First-principles data

Within r²SCAN + SOC, Zn2Ir2V (Cmmm, #65) is found to have an Ir orbital moment for magnetization along the b axis of 0.002 μB, a local orbital moment on V for spin quantisation along the c axis of 0.026 μB and a local orbital moment on Ir for spin quantisation along the c axis of 0.018 μB.

AuRh3Y4 (P4/mmm, #123) was studied in DFT (r2SCAN), where its EFG tensor eigenvalue Vzz for Au equals 1.90 ×10²¹ V/m², its gold electric field gradient (EFG) asymmetry parameter equals 0.00, its magnitude of the Au quadrupole coupling constant equals 25.2 MHz and its highest NQR transition frequency for Au equals 12.6 MHz.

Within r²SCAN + SOC, Fe6LuGe6 (P6/mmm, #191) is found to have an anisotropy constant K of -0.59 MJ/m³ and a MAE of -0.11 meV per magnetic atom.

Within r²SCAN with HSE06 band edges, substitutional carbon on the nitrogen site in Hf3O3N2 (Cm, #8) (Wyck. 2a, frac. coords. 0.62 0 0.69, most defect-favoring growth limit) (remark: further charges may be stable) is found to have a defect formation energy at the valence band maximum (q = +2) of 0.04 eV.